When F on Te's site in ZnBeTe2 in Pmn21 (site 2a at 0 0.39 0.27) is calculated with r²SCAN+rVV10 with HSE06 band edges, the PL band width W(300 K) for hole capture by the 0 state is 0.49 eV.
When F at the O position in lanthanum copper oxysulfide in P4/nmm, No. 129 (growth conditions giving the lowest defect formation energy) is calculated with r²SCAN with HSE06 band edges, the energy of formation for net charge +1 with the electron chemical potential at the VBM is -0.75 eV and the energy of formation for net charge 0 with the electron chemical potential at the VBM is 2.13 eV.
We ran r2SCAN meta-GGA on Ba<sub>2</sub>Ge(010) surface in Pnma, No. 62 (Ba<sub>2</sub>Ge-terminated, with Ba<sub>2</sub>Ge beneath, from the bulk band edges) and found that its ionization potential is 2.24 eV.
When F on O's site in Mg3ZnO4 in Cmmm (site 4h at 0.25 0 0.5, in the growth that favours it most) is calculated with r²SCAN with HSE06 band edges (remark: further charges may be stable), the energy of formation for net charge +1 with the electron chemical potential at the VBM is -2.46 eV and the energy of formation for net charge -1 with the electron chemical potential at the VBM is 8.36 eV.
When a statistically disordered mixed crystal of Mn<sub>0.733</sub>Sc<sub>0.267</sub>Ni in Pm-3m, No. 221 is calculated with r2SCAN meta-GGA, the ΔH<sub>f</sub> is -0.31 eV per atom.
When Ca<sub>2</sub>LaIr in Amm2, No. 38 is calculated with r²SCAN+rVV10, the atomic volume is 32.9 Å³ per atom.
When RbBa<sub>2</sub>(N<sub>3</sub>)<sub>5</sub>(210) surface in P2/c, No. 13 (terminated by 3 N, with 2 N, 3 N and RbBa<sub>2</sub>N<sub>3</sub> beneath) is calculated with r2SCAN meta-GGA, the theoretical band gap at the surface is 3.87 eV.
We ran r2SCAN meta-GGA on SrZn<sub>11</sub>(110) surface in I4<sub>1</sub>/amd, No. 141 (SrZn-terminated, with 2 Zn beneath and, on the other side, terminated by 2 Zn, with 2 Zn and 2 Zn beneath) and found that its mean specific surface energy is 1.09 J m⁻² and its mean direction-averaged surface stress (tensile positive) is 1.0 N/m.